First-principles data

With HSE06-D3(BJ)//r²SCAN+rVV10, we obtain for the reaction Zn* + 2 F* + 2 SiH4(g) → Zn vacancy + ZnH2(g) + 2 SiH3F(g) at a top Zn atom (originally bonded to 4 F and 1 O) on fluorinated hexagonal wurtzite (P6_3mc) ZnO(10-10) with 11.9 F/nm² (surface unit cell of 1.34 nm²) (remark: r2SCAN+rVV10 missed its lab check on which materials etch; the surface is metastable, as it has a lower form) a ΔE_rxn per atom removed (overall reaction) of 1.38 eV.
Calculations on the etch reaction CoCl2(s) + 2 HCOOH(g) → Co(HCOO)2(g) + 2 HCl(g) of CoCl2(s) (space group R-3m) with RPBE//r²SCAN+rVV10 (remark: only r2SCAN+rVV10 has a lab check's verdict; its electronic state is in doubt) yield a ΔE_rxn per atom removed (overall reaction) of 1.49 eV.
With ωB97M-V//r²SCAN+rVV10, we obtain for the reaction Al* + 3 F* + Al(CH3)3(g) → Al vacancy + AlF2(CH3)(g) + AlF(CH3)2(g) at a top Al atom (originally bonded to 2 O and 2 F) on amorphous Al2O3 with 7.2 F per nm² (1.11 nm² cell) (remark: r2SCAN+rVV10 missed its lab check on which materials etch; one patch of a glass that a learned potential made; the surface is metastable, as it has a lower form) a ΔE_rxn per atom removed (overall reaction) of 2.73 eV.
With RPBE//r²SCAN+rVV10, we obtain for the etch reaction NiCl2(s) + 2 H2O(g) → Ni(OH)2(g) + 2 HCl(g) of NiCl2(s) (space group R-3m) (remark: only r2SCAN+rVV10 has a lab check's verdict) a ΔE_rxn per atom removed (overall reaction) of 2.44 eV.